Formula, Symmetry, Functional, Total (electronic + ionic) dielectric constant
Ca2ZrPbO6, R3, DFT (PBEsol), 19